Simulation summary

YFeAl4 in Pmma, Ti substituting for Y, 1 in 4 by DFT (PBEsol) => mean density of states in a window of roughly ±0.4 eV centred on E_F 0.486 states/eV per atom
HfTiZr6Pd4 in I4mm by LAK => calculated E_gap 0.00 eV
SrHI in P4/nmm, ultrathin sheet, 1 layer by r2SCAN+D3(BJ)-ATM => E_vac − E_VBM 6.79 eV
NaBaGaF6 in P312, sodium-site cadmium (Cd_Na), 1 in 6 by hybrid DFT (HSE06) => unit cell dimension a 5.652 Å, lattice constant c 5.363 Å, ⟨d_NN⟩ (dopant site, 6-fold coordination) 2.476 Å, relative change in volume per atom 1.701 %
AgIn5 in I4/mcm, indium-site tin (Sn_In) (9-fold site), 1 in 20 by GAM => mean density of states in a window of roughly ±0.4 eV centred on E_F 0.419 states/eV per atom
Hf3Si in I4/mmm by WC => mean density of states in a window of roughly ±0.2 eV centred on E_F 0.750 states/eV per atom, average band velocity magnitude at E_F 3.524 10⁵ m/s
PH4Br in P4/nmm, ultrathin sheet, 1 layer by r2SCAN+D3(BJ) (remark: doubtful: two programs disagree under rVV10) => reciprocal of the direction-averaged inverse hole effective mass 1.540 mₑ
NaBa4CuC2O10 in I-42m, neutral oxygen interstitial (O_i), 36-atom cell by hybrid DFT (HSE06) => calculated widest DOS gap near the Fermi level E_F 2.855 eV, calculated E_gap (HOMO-LUMO) 2.855 eV
HfSnO4 in I-4m2 by DD-r2SCANH => calculated widest DOS gap near the Fermi level E_F 5.940 eV, calculated E_gap (HOMO-LUMO) 5.940 eV
Al2In3GaN2As4 in Cm by PET-OMAD-S (machine-learned potential) => Voigt–Reuss–Hill shear modulus 24.63 GPa, VRH Young's modulus 66.07 GPa, maximum phonon frequency at Γ (simulation cell) 537.2 cm⁻¹, VRH Poisson's ratio 0.341, Vickers hardness predicted by an empirical model 3.720 GPa, longitudinal sound speed in the polycrystalline material 4.362 km s⁻¹
ZnAlAsS in R3m, (11-20) face, 5.9 Å film by hybrid DFT (HSE06) => mean nearest-neighbour distance 2.321 Å, extent of the slab's atomic coordinates along the surface normal 4.491 Å, minimum interatomic distance 2.228 Å
Cd2Zn5S6Se in R3m, neutral antisite zinc on the cadmium sublattice (Zn_Cd) (next to 4 S), 42-atom cell by SCAN0 => calculated widest DOS gap near the Fermi level E_F 2.711 eV, calculated E_gap (HOMO-LUMO) 2.711 eV
LaCo2SiN in Cmcm by MACE-MPA-0 (machine-learned potential) => enthalpy of formation -0.78 eV atom⁻¹
NbCl3Br in C2/m, neutral Br-on-Cl antisite (2-fold site), 30-atom cell by rVV10 => calculated widest DOS gap near the Fermi level E_F 0.919 eV, calculated E_gap (HOMO-LUMO) 0.919 eV
Ti3S4Se2 in P3m1 by r2SCAN+D3(BJ) => unit cell dimension a 3.442 Å, lattice constant c 17.50 Å
W3Ga in Pm-3n, gallium-site zinc (Zn_Ga), 1 in 8 by DFT (r2SCAN) => substitutional energy 0.51 eV
Ta3WS7Se in Cm, neutral N interstitial, 36-atom cell, from the pure elements by SOGGA (remark: doubtful: it includes the strain energy of another functional's geometry) => energy of formation 1.03 eV
La6Rh2CoAu in R3 by DFT (r2SCAN) => mean density of states in a window of roughly ±0.4 eV centred on E_F 0.813 states/eV per atom
AgBiOSe in P4/nmm, (101) face, 11.0 Å film by DFT (r2SCAN) => surface energy 0.67 J/m²
NaCd4As3 in R-3m by r2SCAN-L => mean density of states in a window of roughly ±0.4 eV centred on E_F 0.067 states/eV per atom
In2Ga4Te5Se in Cm, sheet, 1 layer by HSE06+D3(BJ) => m_e* 0.24 mₑ
Mn2CoAl in F-43m, manganese-site germanium (Ge_Mn) (next to 4 Co and 4 Mn), 1 in 16 by DFT (PBEsol) (remark: doubtful) => net spin magnetisation per cell 13.03 μ_B, largest atomic spin magnetic moment 2.392 μ_B
MnPt2Al in P4/mmm, (110) face, 4.0 Å film by hybrid DFT (HSE06) (remark: not the ground state) => net magnetization 1.18 μB per atom
ScCo2NiC in P4/mmm, neutral antisite scandium on the nickel sublattice (Sc_Ni), 30-atom cell by DFT-LDA => mean density of states in a window of roughly ±0.4 eV centred on E_F 0.582 states/eV per atom
Ti3Zn2Ga in C2/m, gallium-site cadmium (Cd_Ga), 1 in 6 by DFT (PBEsol) => mean density of states in a window of roughly ±0.4 eV centred on E_F 0.918 states/eV per atom
pyrite-type SnO2 in Pa-3 by hybrid DFT (HSE06) => calculated widest DOS gap near the Fermi level E_F 2.670 eV, calculated E_gap (HOMO-LUMO) 2.670 eV [lab value: SnO2 (P42/mnm): band gap = 3.64 eV]
SrV3O8 in C2/m, (100) face, 8.6 Å film by r2SCAN+rVV10 => electron affinity 4.96 eV
half-Heusler GdNiBi, neutral antisite nickel on the bismuth sublattice (Ni_Bi), 24-atom cell by DFT (PBEsol) => mean outward NN displacement Δr around the defect 0.034 Å, maximum atomic displacement in the host lattice 0.101 Å
InAl4P4Sb in R3m, neutral antisite phosphorus on the indium sublattice (P_In), 40-atom cell by DFT (r2SCAN) => mean outward NN displacement Δr around the defect -0.087 Å, maximum atomic displacement in the host lattice 0.138 Å
Fe12B5Si in Immm, neutral iron monovacancy (V_Fe) (3-fold site), 36-atom cell by DFT (PBEsol) (remark: doubtful: the run may have ended in a false, metastable or unconverged electronic or spin state) => mean density of states in a window of roughly ±0.4 eV centred on E_F 1.059 states/eV per atom, spin polarisation near the Fermi level -5.35 %, net spin magnetisation per cell 11.4 μ_B, largest atomic spin magnetic moment 1.156 μ_B
VMoGe4 in Cmmm by DFT (PBEsol) => volume 14.6 Å³/atom
YZr3 in P63/mmc by DFT (r2SCAN) => volume 25.4 Å³/atom